Crystal, Space group, System, Functional, Remark, Total spin moment per cell [Bohr magnetons], Maximum spin magnetic moment on a single atom [Bohr magnetons]
trigonal Pt2Se5Te3Ti2, P3m1, "neutral Se vacancy (site 1 of 5), 36-atom cell", HSE06+D3(BJ), -, 2.327, 0.743
BaSr2Mn2Si4O14, C2, "neutral Mn vacancy (10-fold site), 46-atom cell", GGA-PBEsol, -, 9, 2.499
monoclinic Mn3Ni2O8, C2/m, "Fe on the Ni site, 1 in 8", r²SCAN, -, 18, 3.552
V2Te9, C2/c, "neutral F interstitial, 44-atom cell", r²SCAN+D3(BJ), "doubtful: the cells may be in different spin or electronic states, so their differences needn't come from the stated change", 5.031, 1.551
cubic O3SrTi, Pm-3m, "Zr on the Sr site, 12.5% Zr", revTPSS, "doubtful: the moment doesn't fit the electron count, so bands are partly filled on this k-mesh", 0.667, 0.346
monoclinic Al3Ga2N5, C2/m, "C on the N site (site 2 of 3), 1 in 20", MGGAC, -, 0.998, 0.198
Ruddlesden-Popper Ba2ZrO4, I4/mmm, "Hf substituting for Ba, 1 in 10", HLE17, "doubtful: the moment doesn't fit the electron count, so bands are partly filled on this k-mesh", 0.889, 0.240
orthorhombic Be2N3P, Cmc21, "Sn on the P site, 1 in 6", r²SCAN+D3(BJ), doubtful, 0.333, 0.045
monoclinic InNa3Sb2, P21/c, "Ge on the Sb site (site 3 of 4), 1 in 16", N12, doubtful, 0.322, 0.049
Bi2OSF2, Pmc21, "Sn substituting for Bi (7-fold site), 1 in 8", DFT-LDA, -, 1, 0.548
InBiTe, Pnma, "Sb substituting for Te, 12.5% Sb", TASK, doubtful, 0.333, 0.057
fluorite CeO2, -, "neutral Ce self-interstitial, 24-atom cell", r²SCAN, -, 4, 0.799